Calculated properties

At the DFT (LDA) level, AuInSb2 [P4mm] (remark: doubtful: it includes the strain energy of another functional's geometry) shows an E_f of 0.11 eV atom⁻¹.